Calculated properties

At the r2SCAN+rVV10 level, the band of the symmetric Mo-Cl stretch of Cl bonded to Mo (one mode per cell) at the reacting site before the step O-MoCl4* + N2H4 → O-MoCl3(NHNH2)* + HCl (earlier: MoCl5 binds at O-H and loses Cl as HCl) on Q³ α-cristobalite SiO2(101) surface (4.9 SiOH nm⁻²) (A_cell = 1.6 nm²) (remark: not checked against measurements) shows an infrared intensity per cell for polarization perpendicular to the surface of 19 km/mol.
According to GGA-PBEsol, the band of the rock of CH3 bonded to N (mixed with the antisymmetric N-C stretch of CH3 bonded to N; the 4th highest in wavenumber of 4 such; one mode per cell) at the reacting site after the step SiMe3(NMe2) → SiMe3* + NMe2* on Mo(110)-(2×1)-O surface, 0.5 ML O in threefold hollows (A_cell = 1.1 nm²) (remark: not checked against measurements; the product may have lower forms) has an infrared intensity per cell for polarization perpendicular to the surface of 0.2 km/mol.
According to GGA-PBEsol, the band of the umbrella of CH3 bonded to Si (one mode per cell) at the reacting site after the step SiH3CH3(g) → SiH3* + CH3* (at the two atoms of one dimer (bare Si and bare Ge)) on Si (001) (2×1 phase, H-capped elsewhere) (A_cell = 2.4 nm²) (remark: not checked against measurements; the product may have lower forms; rough, from few k-points) has an integrated IR absorption intensity per cell, summed over both in-plane polarisations of 0.4 km/mol.
According to r2SCAN+rVV10, the band of the symmetric N-C stretch of CH3 bonded to N (2 modes per cell) at the reacting site after the step N-H* + HfCp(NMe2)3 → N-Hf(C5H5)(NMe2)2* + HNMe2 on β-Si3N4(0001) surface terminated with 6.0 NH2 and 6.0 NH per nm² (A_cell = 1.5 nm²) (remark: not checked against measurements; the product may have lower forms) has an infrared intensity per cell for polarization perpendicular to the surface of 10 km/mol.
At the rev-vdW-DF2 level, the band of the bend of OH bonded to Al and In (one mode per cell) at the reacting site before the step O-H* + O-AlMe2* → (O)2AlMe* + CH4 (earlier: AlMe3 monomer binds at O-H and loses Me as CH4) on a-InGaZnO4 surface at a coverage of 6.9 OH/nm² (A_cell = 1.2 nm²) (remark: not checked against measurements; one small patch, and a learned potential made the glass) shows an infrared intensity per cell for polarization perpendicular to the surface of 59 km/mol.
At the r2SCAN+rVV10 level, the band of the skeletal bend at W bonded to five F and three Ru (mixed with the Ru-F stretch of F bonded to Ru and W; the lower in wavenumber of 2 such; one mode per cell) at the reacting site before the step WF5* → WF4* + F* (earlier: WF6 dissociates at its bond to F) on clean Ru(0001) (A_cell = 1.0 nm²) (remark: not checked against measurements) shows an infrared intensity per cell for polarization perpendicular to the surface of 2.6 km/mol.
At the GGA-PBEsol level, the band of the torsion of OH bonded to Hf (mixed with the motion of the slab's own bonds; one mode per cell) at the reacting site before the step O-H* + Si(nPr)Cl3 → O-Si(nPr)Cl2* + HCl on hydroxylated monoclinic HfO2(-111), with 2.3 terminal OH and 2.3 bridging OH per nm² (1.3 nm² cell) (remark: not checked against measurements; less sure, as it couples to atoms that were held) shows an infrared intensity per cell for polarization perpendicular to the surface of 29 km/mol.
At the rev-vdW-DF2 level, the band of the antisymmetric deformation of CH3 bonded to N (the lower in wavenumber of 2 such; one mode per cell) at the reacting site before the step NMe2* + H* → HNMe2 (earlier: HNMe2 dissociates at a bond to H) on clean Ir(111) (A_cell = 1.0 nm²) (remark: not checked against measurements) shows an infrared intensity per cell for polarization perpendicular to the surface of 0.0 km/mol.